[r2SCAN meta-GGA] amorphous InGaZnO4, Ga atom (neighbours O at 1.85, 1.86 and 1.87 Å; nearest metal Zn at 2.87 Å; 3.91 Å from the defect) with the most spin in its sphere at an O vacancy (charge +1; the missing O was bonded to 2 Ga and 1 Zn; nearest metals Ga at 2.3 Å, Zn at 2.7 Å, Ga at 3.2 Å, Ga at 3.3 Å and Zn at 3.5 Å) (remark: not checked against measurements; a learned potential made the glass; this method's Ga and In couplings were 30 to 70% too small in two measured radicals; the isotropic part lacks core polarization; this form is never the stable one in HSE06): isotropic ⁶⁹Ga hyperfine coupling = 1293 MHz, principal ⁶⁹Ga hyperfine value (smallest in size) = 1230 MHz, principal ⁶⁹Ga hyperfine value (middle in size) = 1231 MHz, principal ⁶⁹Ga hyperfine value (largest in size) = 1419 MHz
[HSE06 on r2SCAN geometries] amorphous oxide of In and Ga in the atomic ratio 1:5, Ga atom (neighbours O at 1.82, 1.88, 1.88 and 1.88 Å; nearest metal Ga at 3.02 Å; 4.72 Å from the defect) at an O vacancy holding one H (charge 0; as H on metal; the missing O was bonded to 1 In and 2 Ga; nearest metals Ga at 1.9 Å, In at 2.1 Å, Ga at 2.1 Å, Ga at 3.1 Å and Ga at 3.6 Å) (remark: not checked against measurements; a learned potential made the glass; this method's Ga and In couplings were 30 to 70% too small in two measured radicals; the isotropic part lacks core polarization; this form is never the stable one in HSE06): isotropic ⁶⁹Ga hyperfine coupling = 110 MHz, principal ⁶⁹Ga hyperfine value (smallest in size) = 105 MHz, principal ⁶⁹Ga hyperfine value (middle in size) = 105 MHz, principal ⁶⁹Ga hyperfine value (largest in size) = 119 MHz
[r2SCAN meta-GGA] amorphous indium gallium zinc oxide with an atomic ratio of In:Ga:Zn = 1:3:6, Ga atom (neighbours O at 1.81, 1.82 and 1.93 Å; nearest metal Ga at 2.65 Å; 1.89 Å from the defect) with the most spin in its sphere at an O vacancy holding one H (charge 0; as H on metal; the missing O was bonded to 1 In, 2 Ga and 1 Zn; nearest metals Ga at 1.7 Å, Ga at 1.9 Å, Zn at 1.9 Å, In at 2.6 Å and Ga at 3.2 Å) (remark: not checked against measurements; a learned potential made the glass; this method's Ga and In couplings were 30 to 70% too small in two measured radicals; the isotropic part lacks core polarization; this form is never the stable one in HSE06): isotropic ⁶⁹Ga hyperfine coupling = 1029 MHz, principal ⁶⁹Ga hyperfine value (smallest in size) = 969 MHz, principal ⁶⁹Ga hyperfine value (middle in size) = 975 MHz, principal ⁶⁹Ga hyperfine value (largest in size) = 1144 MHz
[LAK on r2SCAN geometries] amorphous indium gallium zinc oxide with an atomic ratio of In:Ga:Zn = 3:2:1, Ga atom (neighbours O at 1.80, 1.83 and 1.90 Å; nearest metal In at 2.95 Å; 2.37 Å from the defect) with the most spin in its sphere at an O vacancy (charge +1; the missing O was bonded to 1 In, 1 Ga and 1 Zn; nearest metals Zn at 2.1 Å, In at 2.4 Å, Ga at 2.4 Å, Ga at 2.6 Å and Zn at 3.2 Å) (remark: not checked against measurements; a learned potential made the glass; the isotropic part lacks core polarization; this form is never the stable one in HSE06): isotropic ⁶⁹Ga hyperfine coupling = 1261 MHz, principal ⁶⁹Ga hyperfine value (smallest in size) = 1193 MHz, principal ⁶⁹Ga hyperfine value (middle in size) = 1194 MHz, principal ⁶⁹Ga hyperfine value (largest in size) = 1395 MHz
[LAK on r2SCAN geometries] amorphous oxide of Ga and Zn in the atomic ratio 1:1, Ga atom (neighbours O at 1.82, 1.82, 1.85 and 1.90 Å; nearest metal Zn at 3.07 Å; 4.17 Å from the defect) at an O vacancy holding two H (charge +1; as H2; the missing O was bonded to 2 Ga and 2 Zn; nearest metals Ga at 1.9 Å, Zn at 2.4 Å, Zn at 3.0 Å, Zn at 3.0 Å and Ga at 3.1 Å) (remark: not checked against measurements; a learned potential made the glass; the isotropic part lacks core polarization; this form is never the stable one in HSE06): isotropic ⁶⁹Ga hyperfine coupling = 57.1 MHz, principal ⁶⁹Ga hyperfine value (smallest in size) = 54.8 MHz, principal ⁶⁹Ga hyperfine value (middle in size) = 54.9 MHz, principal ⁶⁹Ga hyperfine value (largest in size) = 61.4 MHz
[r2SCAN meta-GGA] amorphous oxide of Ga and Zn in the atomic ratio 5:1, Ga atom (neighbours O at 1.82, 1.83 and 1.89 Å; nearest metal Ga at 2.72 Å; 1.71 Å from the defect) with the most spin in its sphere at an O vacancy (charge +1; the missing O was bonded to 3 Ga; nearest metals Ga at 1.6 Å, Ga at 1.7 Å, Ga at 2.6 Å, Ga at 3.3 Å and Ga at 3.4 Å) (remark: not checked against measurements; a learned potential made the glass; the structure isn't a minimum in HSE06; this method's Ga and In couplings were 30 to 70% too small in two measured radicals; the isotropic part lacks core polarization; this form is never the stable one in HSE06): isotropic ⁶⁹Ga hyperfine coupling = 881 MHz, principal ⁶⁹Ga hyperfine value (smallest in size) = 822 MHz, principal ⁶⁹Ga hyperfine value (middle in size) = 825 MHz, principal ⁶⁹Ga hyperfine value (largest in size) = 997 MHz
[LAK on r2SCAN geometries] amorphous Ga2O3, Ga atom (neighbours O at 1.85, 1.85 and 1.89 Å; nearest metal Ga at 2.82 Å; 1.41 Å from the defect) with the most spin in its sphere at an O vacancy holding one H (charge 0; as H on metal; the missing O was bonded to 3 Ga; nearest metals Ga at 1.4 Å, Ga at 1.8 Å, Ga at 2.6 Å, Ga at 3.4 Å and Ga at 3.5 Å) (remark: not checked against measurements; a learned potential made the glass; the isotropic part lacks core polarization; this form is never the stable one in HSE06): isotropic ⁶⁹Ga hyperfine coupling = 2206 MHz, principal ⁶⁹Ga hyperfine value (smallest in size) = 2131 MHz, principal ⁶⁹Ga hyperfine value (middle in size) = 2137 MHz, principal ⁶⁹Ga hyperfine value (largest in size) = 2351 MHz
[HSE06 on r2SCAN geometries] amorphous indium gallium zinc oxide with an atomic ratio of In:Ga:Zn = 2:3:1, Ga atom (neighbours O at 1.84, 1.86 and 1.92 Å; nearest metal In at 2.90 Å; 1.9 Å from the defect) with the most spin in its sphere at an O vacancy holding one H (charge 0; as H on metal; the missing O was bonded to 1 In and 2 Ga; nearest metals In at 1.8 Å, Ga at 1.9 Å, Ga at 2.4 Å, Zn at 2.8 Å and In at 3.0 Å) (remark: not checked against measurements; a learned potential made the glass; this method's Ga and In couplings were 30 to 70% too small in two measured radicals; the isotropic part lacks core polarization; this form is never the stable one in HSE06): isotropic ⁶⁹Ga hyperfine coupling = 1588 MHz, principal ⁶⁹Ga hyperfine value (smallest in size) = 1532 MHz, principal ⁶⁹Ga hyperfine value (middle in size) = 1535 MHz, principal ⁶⁹Ga hyperfine value (largest in size) = 1698 MHz
[r2SCAN meta-GGA] amorphous oxide of In and Ga in the atomic ratio 1:2, Ga atom (neighbours O at 1.88, 1.94, 2.11 and 2.12 Å; nearest metal Ga at 2.87 Å; 1.88 Å from the defect) with the most spin in its sphere at an O vacancy (charge +1; the missing O was bonded to 2 In and 1 Ga; nearest metals Ga at 1.9 Å, In at 2.7 Å, Ga at 3.0 Å, Ga at 3.2 Å and In at 3.2 Å) (remark: not checked against measurements; a learned potential made the glass; it may ionize in a larger cell; this method's Ga and In couplings were 30 to 70% too small in two measured radicals; the isotropic part lacks core polarization; this form is never the stable one in HSE06): isotropic ⁶⁹Ga hyperfine coupling = 3832 MHz, principal ⁶⁹Ga hyperfine value (smallest in size) = 3762 MHz, principal ⁶⁹Ga hyperfine value (middle in size) = 3767 MHz, principal ⁶⁹Ga hyperfine value (largest in size) = 3968 MHz
[LAK on r2SCAN geometries] amorphous indium gallium zinc oxide with an atomic ratio of In:Ga:Zn = 1:3:2, Ga atom (neighbours O at 1.83, 1.83, 1.87 and 1.88 Å; nearest metal Zn at 3.00 Å; 3.16 Å from the defect) at an O vacancy holding two H (charge +1; as two H on metals; the missing O was bonded to 1 In, 1 Ga and 2 Zn; nearest metals Ga at 1.7 Å, Zn at 1.9 Å, Zn at 2.3 Å, In at 2.8 Å and Zn at 3.5 Å) (remark: a learned potential made the glass; the isotropic part lacks core polarization; this form is never the stable one in HSE06): isotropic ⁶⁹Ga hyperfine coupling = -34.9 MHz, principal ⁶⁹Ga hyperfine value (smallest in size) = -31.4 MHz, principal ⁶⁹Ga hyperfine value (middle in size) = -36.3 MHz, principal ⁶⁹Ga hyperfine value (largest in size) = -36.9 MHz
[LAK on r2SCAN geometries] amorphous In-Ga oxide (In:Ga = 1:1), Ga atom (neighbours O at 1.86, 1.87, 1.90, 1.94 and 2.22 Å; nearest metal Ga at 3.15 Å; 4.26 Å from the defect) at an O vacancy holding one H (charge 0; as H on metal; the missing O was bonded to 3 In; nearest metals In at 1.9 Å, In at 2.1 Å, Ga at 3.2 Å, In at 3.3 Å and In at 3.5 Å) (remark: not checked against measurements; a learned potential made the glass; it may ionize in a larger cell; the isotropic part lacks core polarization; this form is never the stable one in HSE06): isotropic ⁶⁹Ga hyperfine coupling = 93.0 MHz, principal ⁶⁹Ga hyperfine value (smallest in size) = 88.0 MHz, principal ⁶⁹Ga hyperfine value (middle in size) = 89.0 MHz, principal ⁶⁹Ga hyperfine value (largest in size) = 101 MHz
[LAK on r2SCAN geometries] amorphous oxide of Ga and Zn in the atomic ratio 1:2, Ga atom (neighbours O at 1.85, 1.87 and 1.95 Å; nearest metal Zn at 2.81 Å; 1.97 Å from the defect) with the most spin in its sphere at an O vacancy holding one H (charge 0; as H on metal; the missing O was bonded to 2 Ga and 1 Zn; nearest metals Zn at 1.9 Å, Ga at 2.0 Å, Ga at 2.0 Å, Zn at 2.5 Å and Ga at 3.3 Å) (remark: not checked against measurements; a learned potential made the glass; it may ionize in a larger cell; the isotropic part lacks core polarization; this form is never the stable one in HSE06): isotropic ⁶⁹Ga hyperfine coupling = 2455 MHz, principal ⁶⁹Ga hyperfine value (smallest in size) = 2377 MHz, principal ⁶⁹Ga hyperfine value (middle in size) = 2382 MHz, principal ⁶⁹Ga hyperfine value (largest in size) = 2605 MHz